DFT results

monoclinic Cr5Te4Se4 [No. 12] | r2SCAN | shear modulus μ: 25.8 GPa | modulus of elasticity in tension: 66.1 GPa | Poisson's coefficient ν: 0.28 | density: 5.93 g/cc | modulus of hydrostatic compression: 49.0 GPa | universal anisotropic index: 0.42
cubic Co2Zn3Si [No. 227] | r2SCAN | shear modulus μ: 85.4 GPa | modulus of elasticity in tension: 216 GPa | Poisson's coefficient ν: 0.27 | density: 7.73 g/cc | modulus of hydrostatic compression: 155 GPa | universal anisotropic index: 0.00
monoclinic La3Pd3Al8 [No. 12] | r2SCAN | shear modulus μ: 43.5 GPa | modulus of elasticity in tension: 112 GPa | Poisson's coefficient ν: 0.29 | density: 5.66 g/cc | modulus of hydrostatic compression: 89.0 GPa | universal anisotropic index: 0.90
monoclinic TlNb2PS10 [No. 7] | r²SCAN+rVV10 | shear modulus μ: 14.7 GPa | modulus of elasticity in tension: 37.0 GPa | Poisson's coefficient ν: 0.26 | density: 3.86 g/cc | modulus of hydrostatic compression: 22.9 GPa | universal anisotropic index: 1.6